Computed values

r²SCAN+rVV10 predicts that ScAgF4 [P21/c] has a calculated density of 4.57 g/cm³, a signed distance to the hull of all other phases (positive above) of 33 meV atom⁻¹ and an atomisation energy per atom of 5.05 eV/atom.
r2SCAN predicts that AuSb6 [R-3] has a net magnetization of 0.0 μB per atom.
isotropic Eliashberg theory in PBEsol gives B2 ZnYb an isotropic Eliashberg Tc of 0.0 K.
r2SCAN gives Li2Ni4AlSi [P4/mmm] a 300 K resistivity of 8-nm-wide square nanowires calculated with the r²SCAN functional of 13.0 uOhm cm.
r2SCAN predicts that ReVO6 [I4] has a calculated band gap of 0.9 eV.
r2SCAN gives ThLa2O4Se [P4/mmm] a net magnetization of 0.0 μB per atom.
HSE06 predicts that wurtzite lithium bromide has a calculated Eg (direct) of 6.15 eV. Experiment gives LiBr (NaCl structure, Fm-3m) a band gap of 7.6 eV.
r²SCAN+rVV10 predicts that TcAcN3 [Pm-3m] has a calculated density of 9.69 g/cm³, a signed distance to the hull of all other phases (positive above) of -18 meV atom⁻¹, an atomisation energy per atom of 5.81 eV/atom and a density of states at the Fermi energy of 0.27 per eV per atom.
a learned potential, which relaxed it where DFT didn't predicts that OsMgLaH6 [F-43m] has a V (MLIP-relaxed) of 11.26 Å3/atom, a formation energy from geometry optimization with a machine learning interatomic potential alone of -0.206 eV/atom and a MLIP hull distance at the MLIP-optimized geometry of 256 meV atom⁻¹.
r2SCAN predicts that AlPN2 [P21] has a calculated density of 2.74 g/cm³, a signed distance to the hull of all other phases (positive above) of 133 meV atom⁻¹ and an atomisation energy per atom of 4.99 eV/atom.
the Bethe-Salpeter equation for an X-ray absorption spectrum (on r²SCAN's bands) gives sulfuryl dichloride (SO2Cl2) [Fdd2] (element: O) a BSE absorption cross-section at the first O K-edge peak of 1.624 Mb.
r2SCAN predicts that Mg2Li5N3 [R-3m] has a formation energy of -0.6 eV/atom.